Compound & Symmetry & Case & Functional & Remark & Result \\
\hline
GaSn2Zr & I4/mmm & - & GGA-PBEsol & - & elastic stiffness constant C44 18.08 GPa \\
GaAuZr6 & Pm-3 & - & HSE06 & - & calculated electronic band gap 0.00 eV \\
HgSr2O3 & I4/mmm & - & HLE17 & - & CBM effective mass 0.40 m_e \\
Ti4Pt4GeSi3 & I-42m & - & GGA-PBEsol & - & bulk modulus B0 176 GPa \\
BeMgCd4Se5Te & Cm & - & GGA-PBEsol & - & bulk modulus B0 51 GPa \\
Ti2NbC2 & R-3m & - & r²SCAN+SOC & - & density of electronic states g(E) within roughly 0.2 eV on either side of the Fermi level 0.750 states/eV per atom \\
2H-WTe2 & P63/mmc & +1.6% uniaxial strain along [0001] & rVV10 & without LO-TO splitting & maximum zone-center phonon frequency (no LO-TO splitting) 230 1/cm \\
TeO3 & R-3c & - & PET-OMAD-S (machine-learned potential) & - & G_Hill 82.14 GPa; aggregate Young's modulus Y (VRH) 188.4 GPa; elastic stiffness constant C11 173.2 GPa; elastic stiffness constant C12 -6.70 GPa; elastic stiffness constant C13 75.49 GPa; elastic stiffness constant C33 218.0 GPa \\
PdNb2Zr2 & I4/mmm & - & GGA-PBEsol & - & bulk modulus B0 150 GPa \\
Zn6S5Te & Cm & uniaxial strain ∥ [010]: +2% & HSE06 & - & calculated direct gap Eg,dir 1.941 eV; energy relative to the unstrained structure 2.282 meV atom⁻¹; uniaxial stress (tension positive) 1.698 GPa \\
Fe2Ni3Ag & P4/mmm & - & PET-OMat-S (machine-learned potential) & - & volume 12.3 A^3/atom \\
MnFeTe2 & P-4m2 & - & rVV10 & doubtful: the cells may be in different spin or electronic states, so their differences needn't come from the stated change & density 6.734 g/cm^3; mean nearest-neighbour distance 2.601 Å; length of lattice vector a 3.705 Å; c 6.575 Å; avg. NN distance at the Te site (4 neighbors) 2.601 Å \\